Simulation summary

| Formula | System | Method | Remark | Isotropic component of the aluminum-27 hyperfine interaction [MHz] | ²⁷Al dipolar hyperfine coupling b (A∥ = a_iso + 2b) [MHz] |
|---|---|---|---|---|---|
| AlN (aluminum nitride) | Ag_{Al}, charge -1, spin 1/2, about C3v symmetry, nucleus: Al with 4 N at 1.86 to 1.91 Å, 1.86 Å from the atom with the most spin, mean of 3 alike | HSE06 hybrid DFT | the isotropic part lacks core polarization | -14.8 | 0.46 |